monoclinic Pd$_2$Ba$_3$Sb$_4$(0 1 0) [No. 12], outermost layer Pd2Ba3Sb4, subsurface Pd2Ba3Sb4; r²SCAN+rVV10; surface energy γ: 0.79 J/m^2
ZB GaAs, copper–zinc defect pair (Cu$_{\mathrm{Ga}}$–Zn$_{\mathrm{Ga}}$); DFT (r2SCAN); (0/−) defect level above the top of the valence band: 0.15 eV; (−/2−) defect level above the top of the valence band: 0.34 eV; (2−/3−) defect level above the top of the valence band: 0.76 eV
tungstenite (WS$_2$) [No. 194], hafnium at the tungsten position (Hf$_{\mathrm{W}}$), in the growth regime where the defect forms most readily; r²SCAN+rVV10 with HSE06 band edges; formation energy E$_f$ of the defect with charge +1 for a Fermi level at the top of the valence band: 2.44 eV; formation energy E$_f$ of the defect with charge 0 for a Fermi level at the top of the valence band: 1.61 eV; formation energy E$_f$ of the defect with charge -1 for a Fermi level at the top of the valence band: 1.95 eV; formation energy E$_f$ of the defect with charge -2 for a Fermi level at the top of the valence band: 2.77 eV
orthorhombic Mo$_3$Y$_2$O$_{12}$(1 0 0) [No. 60], outermost layer O, subsurface O and MoO, from the bulk band edges; DFT (r2SCAN); IP: 8.40 eV
zinc-blende ZnSe [F-43m], Cl on Se's site next to Cl on Se's site; hybrid DFT (HSE06) (remark: the host may rearrange around Cl_Se–Cl_Se(0)); (2+/0) defect level above the top of the valence band: 2.04 eV; (2+/0) defect level below the bottom of the conduction band: 0.37 eV
ordered Ba0.5Sr0.5CuSeF [P4mm, no. 99], O on the F site (O_F); r²SCAN with HSE06 band edges; (0/−) defect level above the top of the valence band: 0.10 eV; (0/−) defect level below the bottom of the conduction band: 2.43 eV
triclinic CuP$_{15}$ [No. 2]; hybrid DFT (HSE06); computed monolayer band gap: 2.15 eV
bixbyite In$_2$O$_3$, oxygen-vacancy-assisted migration of oxygen-site fluorine, charge state +1; hybrid DFT (HSE06) (remark: r2SCAN's barrier changed by -0.48 eV from the smaller supercell to the larger, so it may not be converged in the cell's size; The final single points moved r2SCAN's barrier by +0.17 eV, so it depends on the k-points, or on which electronic state a run finds; At the lowest form or the saddle a carrier is only weakly bound, and spreads over much of the supercell; r2SCAN's value in the smaller cell, where this and the later corrections are taken, differs from the larger cell's by 0.31 eV; this method missed its lab check); 3D migration barrier: 1.43 eV
trigonal ordered Mg$_{0.5}$Zn$_{0.5}$O [No. 156]; DFT (r2SCAN); volume: 11.8 Å^3/atom
tetragonal ZnBaPF(1 0 2) [No. 129], outermost layer ZnF, subsurface Ba, from the bulk band edges; DFT (r2SCAN); IP: 3.56 eV
monoclinic ZnCa$_2$AsN(0 0 1) [No. 11], outermost layer Ca, subsurface As, from the bulk band edges; hybrid DFT (HSE06); IP: 2.62 eV
CdAlAsSe [R3m], C on As's site; DD-RSH-CAM; (0/−) defect level above the top of the valence band: 0.07 eV; (0/−) defect level below the bottom of the conduction band: 2.27 eV
C [Fd-3m], Si on C's site next to Si on C's site; hybrid DFT (HSE06); binding energy E$_b$ (p-type limit, E$_F$ = E$_v$, > 0 is attractive): -2.60 eV; binding energy E$_b$ (E$_F$ = E$_v$ + E$_g$/2, > 0 is attractive): -2.95 eV; binding energy E$_b$ (n-type limit, E$_F$ = E$_c$, > 0 is attractive): -2.63 eV; binding energy E$_b$ (neutral pair from neutral constituents, > 0 is attractive): -2.95 eV
monoclinic Ga$_2$InSb$_3$ [No. 9], antimony-on-gallium antisite (Sb$_{\mathrm{Ga}}$), position 4a, x/a = 0.0, y/b = 0.42, z/c = -0.0; r²SCAN+rVV10 with HSE06 band edges; (2+/+) defect level above the top of the valence band: 0.34 eV; (2+/+) defect level below the bottom of the conduction band: 0.30 eV; (+/0) defect level above the top of the valence band: 0.58 eV; (+/0) defect level below the bottom of the conduction band: 0.06 eV
tetragonal Pd$_4$NiSc$_5$(0 0 1) [No. 123], outermost layer Pd, subsurface Sc, Pd, Sc, Pd, Sc and Ni; DFT (r2SCAN); E$_{vac}$ − E$_F$: 4.50 eV
tetragonal CuEuTeF(1 0 0) [No. 129], outermost layer CuEuTeF, subsurface CuEuTeF; DFT (r2SCAN); surface energy γ: 0.56 J/m^2
monoclinic TaTi$_5$C$_4$(2 0 $\bar{1}$) [No. 12], outermost layer Ti, subsurface Ti and 2 C; DFT (r2SCAN); E$_{vac}$ − E$_F$: 3.73 eV
tetragonal Mg$_4$TeSe$_2$S [No. 115], self-trapped hole polaron; r²SCAN+rVV10; polaron stabilization energy: 0.11 eV; level position above the VBM: 1.09 eV; lattice deformation energy: 0.98 eV
monoclinic TaInSr$_2$O$_6$(0 0 1) [No. 14], outermost layer O, subsurface 2 Sr, from the bulk band edges; hybrid DFT (HSE06); IP: 5.24 eV
tetragonal Ir$_2$MgO$_6$ [No. 136]; DFT (r2SCAN); E$_f$: -1.35 eV/atom
Cu2Zn0.75Fe0.25GeSe4 [I-42m], random alloy; DFT (r2SCAN); mean absolute spin magnetic moment within Fe atomic spheres: 3.27 μ_B
orthorhombic C$_6$H$_7$BrO$_3$ [No. 19]; r²SCAN+rVV10 with HSE06 band edges; n-type pinning energy below the conduction band minimum: 2.97 eV
hexagonal AlTa$_2$TiC$_2$(0001) [No. 194], outermost layer Al, subsurface Ta; DFT (r2SCAN); E$_{vac}$ − E$_F$: 4.16 eV
monoclinic BiBaO$_3$ [No. 12]; DFT (r2SCAN); shortest Bi–O distance: 2.13 Å; shortest Ba–O distance: 2.70 Å